Crystal, Space group, Case, Method, Volume per atom [Å³ per atom]
FeCo5Li2, "I4/mmm, no. 139", -1.6% strain applied along the [100] axis, PET-OMat-S (machine-learned potential), 11
Sr2NiSi3, "P-62m, no. 189", -, PBEsol, 21
ZrAg3S4, "P-43m, no. 215", -, PET-OMat-S (machine-learned potential), 29
Ca2MgGeN, "P4/mmm, no. 123", -, optB86b-vdW, 20